[DFT (r2SCAN)] Cs1 H4 Li1 N2 (P6_222, No. 180): percent change in lattice parameter a per 1% change in volume = 0.41, percent expansion of the c axis for 1% volume expansion = 0.18
[DFT (r2SCAN)] B9 Mg1 N1 (R-3m, No. 166): percent change in lattice parameter a per 1% change in volume = 0.30, percent expansion of the c axis for 1% volume expansion = 0.40
[DFT (r2SCAN)] calcium carbodiimide (R-3m, No. 166): percent change in lattice parameter a per 1% change in volume = 0.46, percent expansion of the c axis for 1% volume expansion = 0.09
[DFT (r2SCAN)] Mn1 S2 Sc2 Se2 (Cm, No. 8): percent change in lattice parameter a per 1% change in volume = 0.44, axial strain ε_b (%) at a volume strain of 1% = 0.31, percent expansion of the c axis for 1% volume expansion = 0.30